Simulation summary

* Y4ZnAl, (101) film, about 10 Å thick, with Sc for the outermost Y: r2SCAN work function 3.2 eV
* AuGaSe2 [P42/m], neutral Ga vacancy, 32-atom cell: r2SCAN+D3(BJ) net spin moment of the cell 1 μB, largest spin moment on one atom 0.204 μB